First-principles data

PBEsol gives InGa3Al2As6 (P3m1) (-1% biaxial strain in the (11-20) plane) (remark: doubtful: the gap is so narrow that the bands may be inverted) a mean electron effective mass of 0.07 m_e.

PBEsol gives a sheet of TiBr2 (-1.2% uniaxial strain along a shortest lattice vector) a mean electron effective mass of 0.85 m_e.

TPSS gives ordered Cd0.5Zn0.5S (P3m1, no. 156) a mean electron effective mass of 0.16 m_e.

r2SCAN predicts that Ba3HfTi2O9 (barium hafnium titanium oxide) (Pmm2, no. 25) (-0.8% (001) biaxial strain) has a mean electron effective mass of 0.86 m_e.

revTPSS predicts that BaAl2HfO6 (P4/mmm) has a mean electron effective mass of 0.52 m_e.

PBEsol predicts that La2O2Se (P-3m1) (+1% uniaxial strain along [0001]) (remark: doubtful) has a mean electron effective mass of 0.84 m_e.

PBEsol gives BeSc2P2Te (P-6m2) (remark: doubtful: the gap is so narrow that the bands may be inverted) a mean electron effective mass of 0.65 m_e.

LDA predicts that SnCSi2O8 (C2) (at 6 GPa) has a mean electron effective mass of 0.58 m_e.

r2SCAN gives Pb4SnS2Te3 (C2/m, no. 12) (remark: doubtful: the gap is so narrow that the bands may be inverted) a mean electron effective mass of 0.15 m_e.

vdW-DF2 gives lutetium orthotantalate (LuTaO4) (I-4m2, no. 119) (remark: doubtful) a mean electron effective mass of 0.51 m_e.

PBEsol gives Mg3ZnS2Se2 (P3m1, no. 156) a mean electron effective mass of 0.21 m_e.

PBE predicts that RbSrBr2I (P4/mmm) has a mean electron effective mass of 0.38 m_e.

r²SCAN+rVV10 gives ordered MoSe1.5Te0.5 (P3m1, no. 156) (+0.8% (0001) biaxial strain) a mean electron effective mass of 0.72 m_e.

PBEsol predicts that BiNbO4 (Pnna) (+1.5% shear strain between [100] and [010]) has a mean electron effective mass of 0.97 m_e.

r2SCAN predicts that ordered Sn0.25Si0.75O2 (P3, no. 143) (P = 1.5 GPa) has a mean electron effective mass of 0.73 m_e.

r2SCAN predicts that LaBiSc2O6 (lanthanum bismuth scandium oxide) (P4/mmm, no. 123) has a mean electron effective mass of 0.79 m_e.